Computed values

Within DFT (r2SCAN), In in solid solution in NbSi2 [P6_222] (element-rich limits at μ_i = μ_i(pure element) or where a vacancy formation energy reaches zero, other compounds neglected) (remark: not checked against measurements) is found to have an equilibrium activation energy of diffusion as an interstitial, from its most stable site (Nb-rich) of 5.74 eV and an equilibrium activation energy of diffusion as an interstitial, from its most stable site (Si-rich) of 4.94 eV.

Within DFT (r2SCAN), In in solid solution in RuSi [Pm-3m] (element-rich limits at μ_i = μ_i(pure element) or where a vacancy formation energy reaches zero, other compounds neglected) (remark: not checked against measurements) is found to have an equilibrium activation energy of diffusion as an interstitial, from its most stable site (Ru-rich) of 9.96 eV and an equilibrium activation energy of diffusion as an interstitial, from its most stable site (Si-rich) of 9.69 eV.

Ge in solid solution in MoP [P-6m2] (element-rich limits at μ_i = μ_i(pure element) or where a vacancy formation energy reaches zero, other compounds neglected) was studied in PBEsol on r2SCAN geometries (remark: not checked against measurements), where its equilibrium activation energy of diffusion as an interstitial, from its most stable site (Mo-rich) equals 7.39 eV and its equilibrium activation energy of diffusion as an interstitial, from its most stable site (P-rich) equals 5.87 eV.

Dissolved Rh in TiB2 [P6/mmm] (rich limits set by the pure elements or spontaneous vacancies, ignoring other compounds) was studied in optB86b-vdW on r2SCAN geometries (remark: not checked against measurements; may not be converged with the cell's size; this route is in doubt), where its equilibrium activation energy of diffusion as an interstitial, from its most stable site (Ti-rich) equals 6.04 eV and its equilibrium activation energy of diffusion as an interstitial, from its most stable site (B-rich) equals 9.02 eV.

Within RPBE on r2SCAN geometries, Ga in solid solution in ZrSi2 [Cmcm] (element-rich limits at μ_i = μ_i(pure element) or where a vacancy formation energy reaches zero, other compounds neglected) (remark: not checked against measurements) is found to have an equilibrium activation energy of diffusion as an interstitial, from its most stable site (Zr-rich) of 4.65 eV and an equilibrium activation energy of diffusion as an interstitial, from its most stable site (Si-rich) of 3.82 eV.

Within RPBE on r2SCAN geometries, Ta in solid solution in Nb4N3 [I4/mmm] (element-rich limits at μ_i = μ_i(pure element) or where a vacancy formation energy reaches zero, other compounds neglected) (remark: not checked against measurements) is found to have an equilibrium activation energy of diffusion as an interstitial, from its most stable site (Nb-rich) of 8.45 eV and an equilibrium activation energy of diffusion as an interstitial, from its most stable site (N-rich) of 9.82 eV.

Cr in solid solution in MoN [Pnma] (element-rich limits at μ_i = μ_i(pure element) or where a vacancy formation energy reaches zero, other compounds neglected) was studied in DFT (r2SCAN) (remark: not checked against measurements; the perfect host can distort, which makes this less sure; this route is in doubt), where its equilibrium activation energy of diffusion as an interstitial, from its most stable site (Mo-rich) equals 8.22 eV and its equilibrium activation energy of diffusion as an interstitial, from its most stable site (N-rich) equals 9.24 eV.

Cr in solid solution in RhSi [Pnma] (element-rich limits at μ_i = μ_i(pure element) or where a vacancy formation energy reaches zero, other compounds neglected) was studied in PBEsol on r2SCAN geometries (remark: not checked against measurements), where its equilibrium activation energy of diffusion as an interstitial, from its most stable site (Rh-rich) equals 2.95 eV and its equilibrium activation energy of diffusion as an interstitial, from its most stable site (Si-rich) equals 4.54 eV.

Within PBEsol on r2SCAN geometries, Fe in solid solution in WN [Pm-3m] (element-rich limits at μ_i = μ_i(pure element) or where a vacancy formation energy reaches zero, other compounds neglected) (remark: not checked against measurements; this route is in doubt) is found to have an equilibrium activation energy of diffusion as an interstitial, from its most stable site (W-rich) of 6.72 eV and an equilibrium activation energy of diffusion as an interstitial, from its most stable site (N-rich) of 6.72 eV.

Within optB86b-vdW on r2SCAN geometries, Ga in solid solution in TaN [P-6m2] (element-rich limits at μ_i = μ_i(pure element) or where a vacancy formation energy reaches zero, other compounds neglected) (remark: not checked against measurements) is found to have an equilibrium activation energy of diffusion as an interstitial, from its most stable site (Ta-rich) of 8.83 eV and an equilibrium activation energy of diffusion as an interstitial, from its most stable site (N-rich) of 11.50 eV.

Sn in solid solution in ZrB2 [P6/mmm] (element-rich limits at μ_i = μ_i(pure element) or where a vacancy formation energy reaches zero, other compounds neglected) was studied in PBEsol on r2SCAN geometries (remark: not checked against measurements; may not be converged with the cell's size; this route is in doubt), where its equilibrium activation energy of diffusion as an interstitial, from its most stable site (Zr-rich) equals 10.51 eV and its equilibrium activation energy of diffusion as an interstitial, from its most stable site (B-rich) equals 12.43 eV.